Computed values

r2SCAN+D3(BJ) predicts that the (0 1 0) surface of Cd3ZnS3Se in Cm (6.1 Å film) (remark: doubtful: it includes the strain energy of another functional's geometry) has a surface energy γ of 0.53 J/m^2. MACE-MPA-0 (machine-learned potential) predicts that the (0 1 0) surface of MgZr3Pt2PdAl2 in Amm2 (6.2 Å film) has a surface energy γ of 1.82 J/m^2. hybrid DFT (HSE06) predicts that the (1 0 1) surface of Sc-Au-Al compound Sc5AuAl4 in P4/mmm (9.9 Å film) (remark: doubtful: it includes the strain energy of another functional's geometry) has a surface energy γ of 1.57 J/m^2. PET-OMat-S (machine-learned potential) gives the (11-20) surface of tantalum iron boride TaFeB4 in P6/mmm (4.6 Å film) a surface energy γ of 2.47 J/m^2. hybrid DFT (HSE06) predicts that the (1 0 0) surface of cadmium mercury zinc telluride CdHg3ZnTe5 in Imm2 (9.1 Å film) has a surface energy γ of 0.16 J/m^2. N12 gives the (1 0 0) surface of magnesium mercury zinc selenide Mg2HgZnSe4 in I-42m (14.8 Å film) (remark: doubtful: it includes the strain energy of another functional's geometry) a surface energy γ of 0.63 J/m^2. DFT (r2SCAN) gives the (11-20) surface of Co-Cu compound Co3Cu in R-3m (7.4 Å film) a surface energy γ of 2.42 J/m^2. hybrid DFT (HSE06) predicts that the (0 0 1) surface of Au-Ag-Cu compound Au6Ag5Cu in Immm (18.2 Å film) (remark: doubtful: it includes the strain energy of another functional's geometry) has a surface energy γ of 0.90 J/m^2. DFT (PBEsol) predicts that the (10-10) surface of Ru-Co compound Ru5Co in R32 (4.0 Å film) has a surface energy γ of 3.50 J/m^2. HSE12s gives the (001) surface of YRu4P2 in P42/mnm (5.6 Å film) (remark: doubtful: it includes the strain energy of another functional's geometry) a surface energy γ of 2.41 J/m^2. hybrid DFT (HSE06) gives the (11-20) surface of actinium thallium selenide AcTlSe2 in R-3m (9.0 Å film) a surface energy γ of 0.53 J/m^2. hybrid DFT (HSE06) predicts that the (1 0 0) surface of KCuFCl2 in I4/mcm (7.0 Å film) (remark: doubtful: it includes the strain energy of another functional's geometry) has a surface energy γ of 0.13 J/m^2. DFT (r2SCAN) gives the (10-10) surface of Y-Cu-Pb compound YCuPb in P63mc (15.8 Å film) a surface energy γ of 1.40 J/m^2. DFT (PBEsol) predicts that the (10-10) surface of Sc3Ru3BP2 in P-62m (16.9 Å film) has a surface energy γ of 2.28 J/m^2. DFT (r2SCAN) gives the (1 0 0) surface of Cs2HgClBr3 in Immm (13.6 Å film) a surface energy γ of 0.16 J/m^2. DFT-LDA gives the (0 0 1) surface of Cr-Al compound CrAl2 in I41/amd (5.8 Å film) (remark: doubtful: it includes the strain energy of another functional's geometry) a surface energy γ of 1.92 J/m^2.